DFT results

Within r2SCAN, the Nb-Ni-Ru-Ga compound NbNiRuGa (space group I4̄m2) is found to have a modulus of rigidity (G) of 65.2 GPa, a modulus of elasticity in tension of 178 GPa, a Poisson ratio of 0.37, a ρ_calc of 9.61 g/cm3, a bulk modulus B of 220 GPa and a universal elastic anisotropy index of 4.0. Within r2SCAN, the Ir-Pd-Zn compound IrPd₂Zn₈ (space group Immm) is found to have a principal EFG component V_zz at the Pd site of 5.36 ×10²¹ V/m², a (V_xx − V_yy)/V_zz at the Pd site of 0.04, a size of the Pd NMR quadrupolar coupling C_Q of 85.5 MHz and a highest nuclear quadrupole resonance frequency of palladium of 25.6 MHz. the cesium magnesium telluride Cs₂Mg₂Te₃ (space group C2/m) was studied in r2SCAN+rVV10, where its electron effective mass at 9° from the a axis equals 0.24 m_0, its m_e* along b equals 0.28 m_0 and its electron effective mass along a direction 9° from the reciprocal axis c* equals 0.33 m_0. Within HSE06, the potassium lithium bismuth fluoride KLiBi₂F₈ (space group P1̄) is found to have a calculated smallest direct gap of 5.58 eV, a calculated band gap with SOC of 4.87 eV and a calculated smallest direct gap including spin–orbit coupling (SOC) of 5.03 eV.